r²SCAN run on CaFeOTe [#63] finished: magnetization M = 0.0 μ_B/atom